With r²SCAN with semicore states, we obtain for an O atom (bonded to 3 In and 1 Zn at 1.97 to 2.28 Å) in a-InGaZnO (In:Ga:Zn = 3:1:2) (defect-free, quenched sample 2) (remark: such values missed their lab check; a learned potential made the glass; the sign means little, as η is near 1) a quadrupole coupling C_Q of ¹⁷O of -1.22 MHz.
Calculations on an O atom (bonded to 2 In, 1 Ga and 1 Zn; 3.61 Å from the defect) at interstitial H (charge +1; as a hydroxyl; nearest metals Ga at 2.4 Å, In at 2.6 Å, In at 2.7 Å, In at 2.8 Å and In at 3.1 Å) in a-InGaZnO (In:Ga:Zn = 2:1:3) with HSE06 on r²SCAN geometries (remark: such values missed their lab check; a learned potential made the glass) yield a quadrupole coupling C_Q of ¹⁷O of -2.52 MHz.
Calculations on an O atom (bonded to 2 Ga and 1 Zn; 2.37 Å from the defect) at interstitial H (charge +1; as a hydroxyl; nearest metals In at 2.8 Å, In at 2.8 Å, Ga at 2.8 Å, In at 2.9 Å and Ga at 2.9 Å) in low-density a-InGaZnO4 (ρ = 4.75 g/cm³) with LAK on r²SCAN geometries (remark: such values missed their lab check; a learned potential made the glass) yield a quadrupole coupling C_Q of ¹⁷O of 4.85 MHz.
With DFT-r2SCAN, we obtain for an O atom (bonded to 3 In and 1 Zn at 2.00 to 2.32 Å) in a-InGaZnO (In:Ga:Zn = 4:1:1) (defect-free, quenched sample 4) (remark: such values missed their lab check; a learned potential made the glass) a quadrupole coupling C_Q of ¹⁷O of -2.75 MHz and a field-gradient asymmetry η of 0.47.
Calculations on an O atom (bonded to 2 Ga and 1 Zn; 3.35 Å from the defect) at interstitial H (charge -1; as a hydroxyl; nearest metals Ga at 2.4 Å, Zn at 2.5 Å, Zn at 2.5 Å, Zn at 2.7 Å and Ga at 2.7 Å) in a-InGaZnO (In:Ga:Zn = 1:3:2) with LAK on r²SCAN geometries (remark: such values missed their lab check; a learned potential made the glass; metals trap two of the electrons, and in HSE06 such forms are almost never as stable as charge +1; includes a lasting rearrangement of the glass) yield a quadrupole coupling C_Q of ¹⁷O of 4.92 MHz.
Calculations on an O atom (bonded to 2 In and 2 Zn; 3.28 Å from the defect) at interstitial H (charge -1; as H on metal; nearest metals Zn at 1.6 Å, Zn at 1.7 Å, Zn at 2.7 Å, Zn at 2.8 Å and In at 2.8 Å) in indium zinc oxide (amorphous, 1 In per 5 Zn) with HSE06 on r²SCAN geometries (remark: such values missed their lab check; a learned potential made the glass; usually not the lowest form at this charge) yield a quadrupole coupling C_Q of ¹⁷O of 1.89 MHz.
With HSE06 on r²SCAN geometries, we obtain for an O atom (bonded to 1 In and 3 Zn; 3.38 Å from the defect) at an O vacancy (charge +2; the missing O was bonded to 1 In and 3 Zn; nearest metals Zn at 2.0 Å, Zn at 2.2 Å, Zn at 2.5 Å, In at 2.6 Å and Zn at 3.4 Å) in indium zinc oxide (amorphous, 1 In per 1 Zn) (remark: such values missed their lab check; a learned potential made the glass) a quadrupole coupling C_Q of ¹⁷O of 2.52 MHz.
Calculations on an O atom (bonded to 1 In and 2 Ga at 1.84 to 2.18 Å) in amorphous In-Ga oxide (In:Ga = 2:1) (defect-free, quenched sample 1) with r²SCAN with semicore states (remark: such values missed their lab check; a learned potential made the glass) yield a quadrupole coupling C_Q of ¹⁷O of 3.88 MHz.